Simulation summary

We ran DFT-r2SCAN on a Zn atom (bonded to 5 O; to 4 O without the defect; 1.73 Å from the defect) at an O vacancy (charge +2; the missing O was bonded to 4 Zn; nearest metals Zn at 1.7 Å, Zn at 2.1 Å, Zn at 2.9 Å, Zn at 2.9 Å and Zn at 3.0 Å) in amorphous InZnO_x (In/Zn = 1/5) (remark: such values missed their lab check; a learned potential made the glass) and found that its ⁶⁷Zn NMR quadrupolar coupling parameter C_Q is 9.0 MHz and its electric field gradient asymmetry parameter is 0.40.

We ran HSE06 on r²SCAN geometries on a Zn atom (bonded to 4 O; 2.49 Å from the defect) at interstitial H (charge -1; as a hydroxyl; nearest metals Zn at 2.5 Å, Zn at 2.5 Å, In at 2.6 Å, In at 2.9 Å and In at 3.0 Å) in amorphous In-Ga-Zn-O (In:Ga:Zn = 4:2:3) (remark: such values missed their lab check; a learned potential made the glass; it may ionize in a larger cell; metals trap two of the electrons, and in HSE06 such forms are almost never as stable as charge +1) and found that its ⁶⁷Zn NMR quadrupolar coupling parameter C_Q is 41.8 MHz.

We ran DFT-r2SCAN on a Zn atom (neighbours O at 1.89, 1.94 and 2.07 Å; H at 1.71 Å; nearest metal Ga at 2.66 Å; 1.71 Å from the defect) at interstitial H (charge -1; as H on metal; nearest metals Zn at 1.7 Å, In at 1.8 Å, Zn at 2.9 Å, Ga at 3.2 Å and In at 3.4 Å) in InGaZnO₄ quenched into the amorphous state at 270 K ps⁻¹ (remark: such values missed their lab check; a learned potential made the glass; usually not the lowest form at this charge; includes a lasting rearrangement of the glass) and found that its ⁶⁷Zn NMR quadrupolar coupling parameter C_Q is -22.2 MHz and its electric field gradient asymmetry parameter is 0.41.

When a Zn atom (neighbours O at 1.97, 2.02 and 2.07 Å; H at 1.61 Å; nearest metal Zn at 2.90 Å; 1.61 Å from the defect) at interstitial H (charge -1; as H on metal; nearest metals Zn at 1.6 Å, Zn at 1.9 Å, In at 2.9 Å, Zn at 3.0 Å and Zn at 3.0 Å) in amorphous InZnO_x (In/Zn = 1/3) is calculated with HSE06 on r²SCAN geometries (remark: such values missed their lab check; a learned potential made the glass; usually not the lowest form at this charge), the ⁶⁷Zn NMR quadrupolar coupling parameter C_Q is -16.0 MHz and the electric field gradient asymmetry parameter is 0.41.

When a Zn atom (bonded to 4 O; 2.47 Å from the defect) at an O vacancy holding two H (charge +2; as one H on metal and a hydroxyl; the missing O was bonded to 1 Ga and 3 Zn; nearest metals Ga at 1.8 Å, Zn at 2.1 Å, Zn at 2.3 Å, Zn at 2.8 Å and Zn at 3.3 Å) in amorphous In-Ga-Zn-O (In:Ga:Zn = 1:3:6) is calculated with HSE06 on r²SCAN geometries (remark: such values missed their lab check; a learned potential made the glass; the structure isn't a minimum in HSE06), the ⁶⁷Zn NMR quadrupolar coupling parameter C_Q is -29.5 MHz.

We ran DFT-r2SCAN on a Zn atom (bonded to 4 O; 2.92 Å from the defect) at an O vacancy holding one H (charge +1; as H on metal; the missing O was bonded to 1 In, 1 Ga and 2 Zn; nearest metals Zn at 2.0 Å, Zn at 2.0 Å, Ga at 2.2 Å, In at 2.9 Å and Zn at 3.1 Å) in amorphous In-Ga-Zn-O (In:Ga:Zn = 2:1:2) (remark: such values missed their lab check; a learned potential made the glass; includes a lasting rearrangement of the glass) and found that its ⁶⁷Zn NMR quadrupolar coupling parameter C_Q is 10.8 MHz and its electric field gradient asymmetry parameter is 0.08.

We ran HSE06 on r²SCAN geometries on a Zn atom (bonded to 3 O; to 4 O without the defect; 2.80 Å from the defect) at an O vacancy holding two H (charge +2; as one H on metal and a hydroxyl; the missing O was bonded to 1 Ga and 3 Zn; nearest metals Ga at 1.9 Å, Zn at 1.9 Å, Zn at 2.1 Å, Zn at 2.8 Å and Zn at 3.3 Å) in amorphous GaZnO_x (Ga/Zn = 1/2) (remark: such values missed their lab check; a learned potential made the glass; the sign means little, as η is near 1) and found that its ⁶⁷Zn NMR quadrupolar coupling parameter C_Q is -44.0 MHz.

When a Zn atom (bonded to 4 O; 3.25 Å from the defect) at interstitial H (charge -1; as H on metal; nearest metals Zn at 1.7 Å, Zn at 1.9 Å, Ga at 2.4 Å, Ga at 3.2 Å and Zn at 3.3 Å) in amorphous GaZnO_x (Ga/Zn = 1/1) is calculated with HSE06 on r²SCAN geometries (remark: such values missed their lab check; a learned potential made the glass; usually not the lowest form at this charge), the ⁶⁷Zn NMR quadrupolar coupling parameter C_Q is -14.9 MHz.

When a Zn atom (bonded to 4 O at 1.94 to 2.08 Å) in amorphous In-Ga-Zn-O (In:Ga:Zn = 1:1:4) (defect-free, quenched sample 4) is calculated with HSE06 on r²SCAN geometries (remark: such values missed their lab check; a learned potential made the glass), the ⁶⁷Zn NMR quadrupolar coupling parameter C_Q is -13.6 MHz.

We ran LAK on r²SCAN geometries on a Zn atom (bonded to 5 O at 1.95 to 2.34 Å) in amorphous In-Ga-Zn-O (In:Ga:Zn = 5:1:6) (defect-free, quenched sample 1) (remark: such values missed their lab check; a learned potential made the glass) and found that its ⁶⁷Zn NMR quadrupolar coupling parameter C_Q is -20.7 MHz.

When a Zn atom (bonded to 5 O; to 4 O without the defect; 3.55 Å from the defect) at an O vacancy (charge +2; the missing O was bonded to 1 Ga and 3 Zn; nearest metals Zn at 2.3 Å, Zn at 2.4 Å, Ga at 2.7 Å, Zn at 2.7 Å and Zn at 3.2 Å) in amorphous GaZnO_x (Ga/Zn = 1/5) is calculated with HSE06 on r²SCAN geometries (remark: such values missed their lab check; a learned potential made the glass; the sign means little, as η is near 1), the ⁶⁷Zn NMR quadrupolar coupling parameter C_Q is 16.9 MHz.

We ran HSE06 on r²SCAN geometries on a Zn atom (with a share of the trapped electrons; neighbours O at 1.92 and 1.95 Å; nearest metal Ga at 2.45 Å; 1.55 Å from the defect) at an O vacancy (charge 0; the missing O was bonded to 1 In, 1 Ga and 1 Zn; nearest metals Zn at 1.5 Å, Ga at 1.7 Å, In at 2.1 Å, Ga at 2.9 Å and Zn at 3.5 Å) in amorphous In-Ga-Zn-O (In:Ga:Zn = 2:1:1) (remark: such values missed their lab check; a learned potential made the glass) and found that its ⁶⁷Zn NMR quadrupolar coupling parameter C_Q is 45.9 MHz and its electric field gradient asymmetry parameter is 0.50.